First-principles data

1. hydroxylated (101) face of α-cristobalite (SiO2) bearing 4.9 Q³ silanols per nm², etch step (*O)2SiF2 + NH3(g) → (*O)SiF2(NH2) + *OH (NH3 breaking the Si-O back bond; once the site has reacted with 1 HF), cell area 1.63 nm²: r²SCAN+rVV10 (remark: charges from the smooth valence density) net charge of the gas-derived atoms at the transition state from Bader analysis 0.00 e, total QTAIM charge of the gas-derived atoms with the reaction products adsorbed -0.08 e